Computed values

K2AuBr4 in P4/mmm, Ca substituting for K, 1 in 8 by optPBE-vdW (remark: doubtful: it includes the strain energy of another functional's geometry) -> ΔE_sub -1.5 eV